Calculated properties

Calculations on rhombohedral InGaZnO$_4$ (R3m) with Ta substituting for 11.1% of the In (1.4×10²¹ dopants per cm³) (gallium and zinc occupying different crystal layers, neutral dopant superlattice, r2SCAN cell parameters of the undoped host, SOC excluded) with LAK on r2SCAN geometries (remark: not checked against measurements; its carriers are neither clearly free nor bound) yield a change in VBM energy due to doping, with the host atom cores as reference of 0.026 eV, a fraction of spectral weight preserved at the valence band edge of 98 %, a proportion of the VBM wavefunction residing on Ta of 0.0 %, a conduction-band shift ΔE$_c$ relative to the undoped crystal, aligned at the host cores of -0.007 eV, a conduction-band-edge spectral weight after doping of 98 % and a CBM weight on Ta of 1.8 %.

With HSE06 on r2SCAN geometries, we obtain for In-doped 3C-SiC (F-43m) with 3.12% of the C sites substituted (1.5×10²¹ cm⁻³) (periodic neutral impurities, r2SCAN lattice of the undoped host, spin-orbit coupling neglected) (remark: not checked against measurements) a change in VBM energy due to doping, with the host atom cores as reference of -0.285 eV, a fraction of spectral weight preserved at the valence band edge of 80 %, a proportion of the VBM wavefunction residing on In of 1.6 %, a valence band edge spin splitting (minority minus majority) of 0.027 eV, a conduction-band shift ΔE$_c$ relative to the undoped crystal, aligned at the host cores of 0.040 eV and a conduction-band-edge spectral weight after doping of 93 %.

Calculations on P-doped 3C-SiC (F-43m) with 6.25% of the C sites substituted (3.0×10²¹ cm⁻³) (periodic neutral impurities, r2SCAN lattice of the undoped host, spin-orbit coupling neglected) with HSE06 on r2SCAN geometries (remark: not checked against measurements) yield a change in VBM energy due to doping, with the host atom cores as reference of 0.008 eV, a fraction of spectral weight preserved at the valence band edge of 94 %, a proportion of the VBM wavefunction residing on P of 9.8 %, a conduction-band shift ΔE$_c$ relative to the undoped crystal, aligned at the host cores of -0.285 eV, a conduction-band-edge spectral weight after doping of 99 % and a CBM weight on P of 5.3 %.

With TASK on r2SCAN+rVV10 geometries, we obtain for 2H-WS2 (P63/mmc) with Nb on 3.12% of the W sites (5.7×10²⁰ cm⁻³) (bulk layered crystal, periodic array of neutral dopants, at the undoped r2SCAN+rVV10 lattice, no spin-orbit coupling) (remark: not checked against measurements) a change in VBM energy due to doping, with the host atom cores as reference of 0.070 eV, a fraction of spectral weight preserved at the valence band edge of 97 %, a proportion of the VBM wavefunction residing on Nb of 3.1 %, a conduction-band shift ΔE$_c$ relative to the undoped crystal, aligned at the host cores of 0.025 eV, a conduction-band-edge spectral weight after doping of 97 % and a CBM weight on Nb of 0.6 %.

Calculations on beta-Ga$_2$O$_3$ (C2/m) containing 1.6×10²¹ thallium atoms per cubic centimeter in place of 4.17% of its gallium atoms (periodic neutral impurity centers of C$_{1h}$ symmetry, 6 O in the first coordination shell, pristine r2SCAN lattice vectors, non-SOC calculation) with LAK on r2SCAN geometries (remark: not checked against measurements) yield a change in VBM energy due to doping, with the host atom cores as reference of 0.013 eV, a fraction of spectral weight preserved at the valence band edge of 82 %, a proportion of the VBM wavefunction residing on Tl of 2.2 %, a conduction-band shift ΔE$_c$ relative to the undoped crystal, aligned at the host cores of -0.153 eV, a conduction-band-edge spectral weight after doping of 96 % and a CBM weight on Tl of 10 %.

Calculations on 4H-SiC (P63mc) doped with arsenic to 1.0×10²¹ cm⁻³ (2.08% of the silicon sites) (dopants: neutral and periodic, site: quasi-cubic, neighbors: 4 C, lattice: undoped r2SCAN, site symmetry: 3m, SOC: off) with LAK on r2SCAN geometries (remark: not checked against measurements; another form is close in energy, and other methods may prefer it) yield a change in VBM energy due to doping, with the host atom cores as reference of -0.033 eV, a fraction of spectral weight preserved at the valence band edge of 99 %, a proportion of the VBM wavefunction residing on As of 0.3 %, a conduction-band shift ΔE$_c$ relative to the undoped crystal, aligned at the host cores of -0.072 eV, a conduction-band-edge spectral weight after doping of 99 % and a CBM weight on As of 4.2 %.

With LAK on r2SCAN geometries, we obtain for In-site-doped In$_2$O$_3$ (Ia-3) with [Sb]/([Sb] + [In]) = 3.12% (9.5×10²⁰ cm⁻³) (charge-neutral periodic doping, site bonded to 6 oxygen atoms, cell fixed to the undoped r2SCAN lattice, dopant site symmetry -3, no spin-orbit interaction) (remark: not checked against measurements; another form is close in energy, and other methods may prefer it) a change in VBM energy due to doping, with the host atom cores as reference of -0.061 eV, a fraction of spectral weight preserved at the valence band edge of 93 %, a proportion of the VBM wavefunction residing on Sb of 0.1 %, a conduction-band shift ΔE$_c$ relative to the undoped crystal, aligned at the host cores of -0.209 eV, a conduction-band-edge spectral weight after doping of 94 % and a CBM weight on Sb of 5.1 %.

Calculations on bulk InP (F-43m) in which 3.12% of the phosphorus sites are occupied by tellurium (impurity density 6.1×10²⁰ cm⁻³) (periodically arranged neutral impurities, cell dimensions from r2SCAN+rVV10 for the undoped crystal, no spin-orbit interaction) with LAK on r2SCAN geometries (remark: not checked against measurements) yield a change in VBM energy due to doping, with the host atom cores as reference of -0.041 eV, a fraction of spectral weight preserved at the valence band edge of 99 %, a proportion of the VBM wavefunction residing on Te of 2.8 %, a conduction-band shift ΔE$_c$ relative to the undoped crystal, aligned at the host cores of -0.032 eV, a conduction-band-edge spectral weight after doping of 97 % and a CBM weight on Te of 0.7 %.

Calculations on La-doped ZnO (P63mc, 6.25% of Zn sites substituted, 2.6×10²¹ cm⁻³) (periodic neutral impurities, r2SCAN lattice of the undoped host, spin-orbit coupling neglected) with r2SCAN (remark: not checked against measurements) yield a change in VBM energy due to doping, with the host atom cores as reference of 0.043 eV, a fraction of spectral weight preserved at the valence band edge of 74 %, a proportion of the VBM wavefunction residing on La of 0.1 %, a conduction-band shift ΔE$_c$ relative to the undoped crystal, aligned at the host cores of 0.065 eV, a conduction-band-edge spectral weight after doping of 86 % and a CBM weight on La of 3.0 %.

Calculations on heavily antimony-doped SnO$_2$ (P42/mnm) with 2.08% tin-site substitution (5.7×10²⁰ cm⁻³) (periodic neutral impurities, r2SCAN lattice of the undoped host, spin-orbit coupling neglected) with r2SCAN (remark: not checked against measurements) yield a change in VBM energy due to doping, with the host atom cores as reference of -0.021 eV, a fraction of spectral weight preserved at the valence band edge of 98 %, a proportion of the VBM wavefunction residing on Sb of 0.0 %, a conduction-band shift ΔE$_c$ relative to the undoped crystal, aligned at the host cores of -0.098 eV, a conduction-band-edge spectral weight after doping of 98 % and a CBM weight on Sb of 3.0 %.

Calculations on InGaZnO4 (R3m) with Ta on 11.1% of the Ga sites (1.4×10²¹ cm⁻³) (crystal with Ga and Zn in separate layers, periodic array of neutral dopants, at the undoped r2SCAN lattice, no spin-orbit coupling) with r2SCAN (remark: not checked against measurements) yield a change in VBM energy due to doping, with the host atom cores as reference of -0.107 eV, a fraction of spectral weight preserved at the valence band edge of 91 %, a proportion of the VBM wavefunction residing on Ta of 0.2 %, a conduction-band shift ΔE$_c$ relative to the undoped crystal, aligned at the host cores of -0.032 eV, a conduction-band-edge spectral weight after doping of 98 % and a CBM weight on Ta of 1.1 %.

Calculations on tellurium-doped 3C-SiC (F-43m) with [Te_C] = 7.6×10²⁰ cm⁻³ (1.56% of that sublattice) (periodic neutral impurities, r2SCAN lattice of the undoped host, spin-orbit coupling neglected) with r2SCAN (remark: not checked against measurements) yield a change in VBM energy due to doping, with the host atom cores as reference of 0.017 eV, a fraction of spectral weight preserved at the valence band edge of 93 %, a proportion of the VBM wavefunction residing on Te of 6.4 %, a conduction-band shift ΔE$_c$ relative to the undoped crystal, aligned at the host cores of -0.134 eV, a conduction-band-edge spectral weight after doping of 97 % and a CBM weight on Te of 2.5 %.

With r2SCAN, we obtain for ZnO (P63mc) with Mg on 6.25% of the Zn sites (2.6×10²¹ cm⁻³) (periodic array of neutral dopants, at the undoped r2SCAN lattice, no spin-orbit coupling) (remark: not checked against measurements) a change in VBM energy due to doping, with the host atom cores as reference of -0.053 eV, a fraction of spectral weight preserved at the valence band edge of 94 %, a proportion of the VBM wavefunction residing on Mg of 0.1 %, a conduction-band shift ΔE$_c$ relative to the undoped crystal, aligned at the host cores of 0.087 eV, a conduction-band-edge spectral weight after doping of 99 % and a CBM weight on Mg of 1.2 %.

Calculations on indium-doped 3C-SiC (F-43m) with [In_C] = 4.5×10²⁰ cm⁻³ (0.926% of that sublattice) (periodic neutral impurities, r2SCAN lattice of the undoped host, spin-orbit coupling neglected) with TASK on r2SCAN geometries (remark: not checked against measurements) yield a change in VBM energy due to doping, with the host atom cores as reference of -0.068 eV, a fraction of spectral weight preserved at the valence band edge of 90 %, a proportion of the VBM wavefunction residing on In of 0.4 %, a valence band edge spin splitting (minority minus majority) of 0.007 eV, a conduction-band shift ΔE$_c$ relative to the undoped crystal, aligned at the host cores of 0.003 eV and a conduction-band-edge spectral weight after doping of 97 %.

Calculations on Al-doped 3C-SiC (F-43m) with 3.7% of the Si sites substituted (1.8×10²¹ cm⁻³) (periodic neutral impurities, r2SCAN lattice of the undoped host, spin-orbit coupling neglected) with r2SCAN (remark: not checked against measurements) yield a change in VBM energy due to doping, with the host atom cores as reference of 0.130 eV, a fraction of spectral weight preserved at the valence band edge of 87 %, a proportion of the VBM wavefunction residing on Al of 3.3 %, a conduction-band shift ΔE$_c$ relative to the undoped crystal, aligned at the host cores of 0.084 eV, a conduction-band-edge spectral weight after doping of 99 % and a CBM weight on Al of 1.7 %.

With LAK on r2SCAN geometries, we obtain for B-doped ZnO (P63mc, 6.25% of Zn sites substituted, 2.6×10²¹ cm⁻³) (periodic neutral impurities, r2SCAN lattice of the undoped host, spin-orbit coupling neglected) (remark: not checked against measurements) a change in VBM energy due to doping, with the host atom cores as reference of -0.065 eV, a fraction of spectral weight preserved at the valence band edge of 71 %, a proportion of the VBM wavefunction residing on B of 0.0 %, a conduction-band shift ΔE$_c$ relative to the undoped crystal, aligned at the host cores of -0.273 eV, a conduction-band-edge spectral weight after doping of 90 % and a CBM weight on B of 2.7 %.

Calculations on rhombohedral InGaZnO$_4$ (R3m) with Hf substituting for 11.1% of the In (1.4×10²¹ dopants per cm³) (crystalline, separate Ga and Zn layers, periodic dopants (q = 0, site sym. m), undoped r2SCAN cell, w/o SOC) with TASK on r2SCAN geometries (remark: not checked against measurements; another form is close in energy, and other methods may prefer it) yield a change in VBM energy due to doping, with the host atom cores as reference of 0.011 eV, a fraction of spectral weight preserved at the valence band edge of 99 %, a proportion of the VBM wavefunction residing on Hf of 0.0 %, a conduction-band shift ΔE$_c$ relative to the undoped crystal, aligned at the host cores of 0.009 eV, a conduction-band-edge spectral weight after doping of 99 % and a CBM weight on Hf of 1.1 %.

With TASK on r2SCAN+rVV10 geometries, we obtain for 2H-WS$_2$ (P63/mmc) substitutionally doped with tantalum to 3.7×10²⁰ cm⁻³ (2% of the tungsten sites) (neutral dopants periodically arranged in the layered bulk, cell fixed to the undoped r2SCAN+rVV10 one, spin-orbit interaction omitted) (remark: not checked against measurements) a change in VBM energy due to doping, with the host atom cores as reference of 0.053 eV, a fraction of spectral weight preserved at the valence band edge of 97 %, a proportion of the VBM wavefunction residing on Ta of 2.1 %, a conduction-band shift ΔE$_c$ relative to the undoped crystal, aligned at the host cores of 0.018 eV, a conduction-band-edge spectral weight after doping of 98 % and a CBM weight on Ta of 0.3 %.

With LAK on r2SCAN geometries, we obtain for bulk InAs (F-43m) in which 3.12% of the arsenic sites are occupied by sulfur (impurity density 5.6×10²⁰ cm⁻³) (periodically arranged neutral impurities, cell dimensions from r2SCAN+rVV10 for the undoped crystal, no spin-orbit interaction) (remark: not checked against measurements) a change in VBM energy due to doping, with the host atom cores as reference of -0.068 eV, a fraction of spectral weight preserved at the valence band edge of 97 %, a proportion of the VBM wavefunction residing on S of 1.1 %, a conduction-band shift ΔE$_c$ relative to the undoped crystal, aligned at the host cores of -0.109 eV, a conduction-band-edge spectral weight after doping of 97 % and a CBM weight on S of 1.6 %.

With HSE06 on r2SCAN geometries, we obtain for As-doped Si$_3$Ge (P-4m2, 1.5×10²¹ cm⁻³, 12.5% of Ge sites substituted) (non-SOC calculation, ordered alloy host at its undoped r2SCAN lattice constants, periodic neutral impurity array) (remark: not checked against measurements) a change in VBM energy due to doping, with the host atom cores as reference of -0.107 eV, a fraction of spectral weight preserved at the valence band edge of 98 %, a proportion of the VBM wavefunction residing on As of 2.8 %, a conduction-band shift ΔE$_c$ relative to the undoped crystal, aligned at the host cores of -0.267 eV, a conduction-band-edge spectral weight after doping of 91 % and a CBM weight on As of 9.9 %.

Calculations on 2H-MoS$_2$ (P63/mmc) substitutionally doped with vanadium to 3.7×10²⁰ cm⁻³ (2% of the molybdenum sites) (neutral dopants periodically arranged in the layered bulk, cell fixed to the undoped r2SCAN+rVV10 one, spin-orbit interaction omitted) with TASK on r2SCAN+rVV10 geometries (remark: not checked against measurements) yield a change in VBM energy due to doping, with the host atom cores as reference of 0.054 eV, a fraction of spectral weight preserved at the valence band edge of 97 %, a proportion of the VBM wavefunction residing on V of 3.7 %, a conduction-band shift ΔE$_c$ relative to the undoped crystal, aligned at the host cores of 0.019 eV, a conduction-band-edge spectral weight after doping of 98 % and a CBM weight on V of 0.9 %.

Calculations on InAs (F-43m) with Be on 3.12% of the In sites (5.6×10²⁰ cm⁻³) (periodic array of neutral dopants, at the undoped r2SCAN+rVV10 lattice, no spin-orbit coupling) with r2SCAN (remark: not checked against measurements) yield a change in VBM energy due to doping, with the host atom cores as reference of 0.028 eV, a fraction of spectral weight preserved at the valence band edge of 98 %, a proportion of the VBM wavefunction residing on Be of 0.3 %, a conduction-band shift ΔE$_c$ relative to the undoped crystal, aligned at the host cores of 0.067 eV, a conduction-band-edge spectral weight after doping of 100 % and a CBM weight on Be of 1.1 %.

Calculations on InP (F-43m) with S on 6.25% of the P sites (1.2×10²¹ cm⁻³) (periodic array of neutral dopants, at the undoped r2SCAN+rVV10 lattice, no spin-orbit coupling) with TASK on r2SCAN geometries (remark: not checked against measurements) yield a change in VBM energy due to doping, with the host atom cores as reference of -0.127 eV, a fraction of spectral weight preserved at the valence band edge of 96 %, a proportion of the VBM wavefunction residing on S of 2.3 %, a conduction-band shift ΔE$_c$ relative to the undoped crystal, aligned at the host cores of -0.224 eV, a conduction-band-edge spectral weight after doping of 96 % and a CBM weight on S of 3.9 %.

With TASK on r2SCAN geometries, we obtain for SiGe (F-43m) with B on 3.7% of the Ge sites (8.7×10²⁰ cm⁻³) (ordered alloy, periodic array of neutral dopants, at the undoped r2SCAN lattice, no spin-orbit coupling) (remark: not checked against measurements) a change in VBM energy due to doping, with the host atom cores as reference of 0.077 eV, a fraction of spectral weight preserved at the valence band edge of 99 %, a proportion of the VBM wavefunction residing on B of 1.8 %, a conduction-band shift ΔE$_c$ relative to the undoped crystal, aligned at the host cores of 0.040 eV, a conduction-band-edge spectral weight after doping of 97 % and a CBM weight on B of 0.5 %.

With HSE06 on r2SCAN geometries, we obtain for tin-doped germanium (Fd-3m) with a substitutional dopant concentration of 8.1×10²⁰ cm⁻³ (1.85 at.%) (periodically repeated neutral dopants, lattice constants fixed at the undoped r2SCAN values, no SOC, L-point conduction band edge) (remark: not checked against measurements) a change in VBM energy due to doping, with the host atom cores as reference of 0.030 eV, a fraction of spectral weight preserved at the valence band edge of 99 %, a proportion of the VBM wavefunction residing on Sn of 3.2 %, a conduction-band shift ΔE$_c$ relative to the undoped crystal, aligned at the host cores of 0.024 eV, a conduction-band-edge spectral weight after doping of 99 % and a CBM weight on Sn of 1.2 %.

Calculations on 2H-WS$_2$ (P63/mmc) substitutionally doped with phosphorus to 7.7×10²⁰ cm⁻³ (2.08% of the sulfur sites) (neutral dopants periodically arranged in the layered bulk, cell fixed to the undoped r2SCAN+rVV10 one, spin-orbit interaction omitted) with TASK on r2SCAN+rVV10 geometries (remark: not checked against measurements) yield a change in VBM energy due to doping, with the host atom cores as reference of 0.112 eV, a fraction of spectral weight preserved at the valence band edge of 94 %, a proportion of the VBM wavefunction residing on P of 3.6 %, a conduction-band shift ΔE$_c$ relative to the undoped crystal, aligned at the host cores of 0.023 eV, a conduction-band-edge spectral weight after doping of 97 % and a CBM weight on P of 0.2 %.

With r2SCAN, we obtain for bulk SiGe (F-43m) in which 0.926% of the silicon sites are occupied by phosphorus (impurity density 2.2×10²⁰ cm⁻³) (non-SOC calculation, ordered alloy host at its undoped r2SCAN lattice constants, periodic neutral impurity array) (remark: not checked against measurements) a change in VBM energy due to doping, with the host atom cores as reference of -0.016 eV, a fraction of spectral weight preserved at the valence band edge of 99 %, a proportion of the VBM wavefunction residing on P of 0.4 %, a conduction-band shift ΔE$_c$ relative to the undoped crystal, aligned at the host cores of -0.023 eV, a conduction-band-edge spectral weight after doping of 98 % and a CBM weight on P of 1.6 %.

With TASK on r2SCAN geometries, we obtain for Cl-doped β-Ga$_2$O$_3$ (C2/m, 1.67% of O sites substituted, 9.5×10²⁰ cm⁻³) (periodic array of neutral dopants, site beside 3 Ga (1 of them tetrahedral), at the undoped r2SCAN lattice, no spin-orbit coupling) (remark: not checked against measurements) a change in VBM energy due to doping, with the host atom cores as reference of -0.003 eV, a fraction of spectral weight preserved at the valence band edge of 96 %, a proportion of the VBM wavefunction residing on Cl of 1.4 %, a conduction-band shift ΔE$_c$ relative to the undoped crystal, aligned at the host cores of -0.033 eV, a conduction-band-edge spectral weight after doping of 98 % and a CBM weight on Cl of 0.7 %.